First-principles data

Compound	Case	Theory	Shortest intracluster Ta–Ta distance [Å]	Shortest distance to a surface Se atom [Å]	net Bader charge of the cluster [e]	net spin magnetization of the cluster by Hirshfeld partitioning [Bohr magnetons]	Cluster adhesion energy referenced to the unrelaxed gas-phase cluster in its supported shape (positive means bound) [eV]
Ta4 cluster adsorbed on monolayer WSe$_2$	lowest-energy flat-lying configuration	r2SCAN+rVV10	2.43	2.64	0.89	0.0	3.25